With r2SCAN+U, we obtain for Fe3Mn3Te2O16 in P1, No. 1 a saturation magnetization of 0.38 T.
Calculations on VNdGe3 in P63/mmc, No. 194 with r2SCAN yield a Ge quadrupolar coupling constant CQ (absolute value) of 13.0 MHz and a highest pure quadrupole resonance frequency of germanium of 2.13 MHz.